Simulation summary

Compound; Space group; System; Method; Remark; Result
GaAl5; P-3m1; neutral Ga on the Al site (site 1 of 3), supercell size: 24 atoms, chemical potential limit: Ga-rich; SCAN; doubtful: it includes the strain energy of another functional's geometry; ΔEf 0.02 eV
Co3Pt3Ni; R3m; (11-20) slab, thickness t = 4.0 Å; EAM (force field); -; surface energy 2.54 J/m^2
wolframite-type gallium orthotantalate; -; (0 0 1) slab, thickness t = 12.4 Å; optB86b-vdW; doubtful: it includes the strain energy of another functional's geometry; surface energy 1.70 J/m^2
InSe2; -; neutral vacant Se site (next to 3 In) in a sheet, supercell size: 24 atoms, chemical potential limit: In-rich; DFT (r2SCAN); -; ΔEf 1.27 eV
Ti3B4; C2/m; Ga substitutional on B (3-fold site), 1 of 20 replaced; SOGGA; -; density of states N(E) averaged over approximately EF ± 0.4 eV 0.400 states/eV per atom
Au2Ag3In2; C2/m; Pd substitutional on Ag (next to 5 Ag, 4 Au and 3 In), 1 of 12 replaced; PET-OMat-S (machine-learned potential); -; ΔE_sub -0.47 eV
TiPt2S2Se4; P-3m1; -; rMS-RPBEl; -; density of states N(E) averaged over approximately EF ± 0.4 eV 0.305 states/eV per atom
CuZnHgBSe4; C2; -; evGW0@r2SCAN; -; calculated band gap Eg 0.90 eV
PbCdSTe; Pmm2; neutral vacant Cd site, 32-atom simulation cell, with respect to the elemental phases; MS1; doubtful: it includes the strain energy of another functional's geometry; ΔEf 0.34 eV
TiNbMn4; P-3m1; -; DFT (r2SCAN); -; calculated band gap Eg 0.00 eV
TiMo2S5Se; -; Br substitutional on S (site 1 of 5) in a sheet, 1 of 15 replaced; DFT (r2SCAN); -; "unit cell dimension a 3.254 Å; unit cell dimension b 17.07 Å; out-of-plane distance between the outermost atoms 3.371 Å; average bond length at the dopant site (3 nearest neighbors) 2.599 Å; relative variation of the area per atom 0.584 %"
LaZnSi; P-6m2; Au substitutional on Zn, 1 of 8 replaced; DFT (r2SCAN); -; ΔE_sub -0.56 eV
SrLaFeSnO6; Pc; neutral O vacancy (site 4 of 6), 40-atom cell; DFT (r2SCAN); not the ground state; "net spin magnetic moment per cell 20 μB; largest atomic spin magnetic moment 4.015 μB"
Ta5Ru6Ni; Immm; (0 0 1) slab, thickness t = 6.4 Å; DFT (PBEsol); doubtful; density of states N(E) averaged over approximately EF ± 0.2 eV 0.917 states/eV per atom
scandium(I) chloride; R-3m; two-dimensional structure, 1 layer thick; vdW-DF-C09; -; density of states N(E) averaged over approximately EF ± 0.2 eV 1.797 states/eV per atom
SrRuIrSi2; I-4m2; Ag substitutional on Ru, 1 of 5 replaced; OFR2; -; density of states N(E) averaged over approximately EF ± 0.4 eV 0.373 states/eV per atom
Ba2Sn3O8; C2/m; -; N12; -; CBM effective mass 0.40 m₀
Ta9Nb2; C2/m; (1 0 0) slab, thickness t = 7.7 Å; hybrid DFT (HSE06); -; calculated band gap Eg 0.00 eV
Cu12Al3Sn; P-6m2; -; PET-OMat-S (machine-learned potential); -; bulk elastic modulus 124 GPa
RbNaPb2SbAs; Cm; -; DFT (r2SCAN); -; "speed of sound (longitudinal, polycrystalline) 2.584 km/s; polycrystalline transverse sound velocity 1.454 km/s; θD^el 148.1 K"
cubic dimagnesium germanide; -; -; PET-OMat-S (machine-learned potential); -; V/N 22.0 Å³ per atom
YHBrI; P-3m1; sheet, 1 layer; r2SCAN+rVV10; -; calculated band gap Eg 3.83 eV
RaCd2P2; I4/mmm; neutral interstitial Cd, 25-atom simulation cell, with respect to the elemental phases; MS-PBEl; -; ΔEf 3.79 eV
Mo7Ag; P4/mmm; neutral vacant Ag site, 32-atom simulation cell; DFT (r2SCAN); -; "average outward displacement of the defect's nearest neighbors -0.047 Å; maximum host-atom displacement 0.093 Å"